ScPdAg in Cmcm, (010) surface, 13.7 Å film; vdW-DF-cx; electron work function: 3.74 eV
Mg3RuSc4 in P4/mmm, (1 1 0) surface, thickness t = 9.1 Å; PBEsol; electron work function: 3.59 eV
Nb4Ru5Zn in P4/mmm, (110) surface, 8.9 Å film; PBEsol; electron work function: 4.56 eV
Pt3Si in Pnma, (1 0 0) surface, thickness t = 5.5 Å; PBEsol; electron work function: 5.04 eV
Pt2Sn in I4/mmm, (100) surface, 5.9 Å film; r2SCAN; electron work function: 4.93 eV
Pd4CuSn in C2/m, (010) surface, 8.6 Å film; r2SCAN+SOC; electron work function: 4.39 eV
Sb5ScSe6Te3, As_Te (site 3 of 3) in a sheet, 1 out of 9; AM05 (remark: doubtful); electron work function: 4.83 eV
AlIr2Zn in Fm-3m, (1 1 0) surface, thickness t = 10.6 Å; PBEsol; electron work function: 5.11 eV
TbAl2Ge2 in P-3m1, (11-20) surface, 4.2 Å film; PBEsol; electron work function: 3.95 eV
As2TiZr in P-3m1, (11-20) surface, thickness t = 3.7 Å; r2SCAN (remark: doubtful); electron work function: 4.79 eV
PtV7 in I4/mmm, (1 0 0) surface, thickness t = 4.2 Å; PBEsol; electron work function: 4.65 eV
Ag2CaGeSi in I4mm, (1 0 0) surface, thickness t = 6.4 Å; LDA; electron work function: 4.28 eV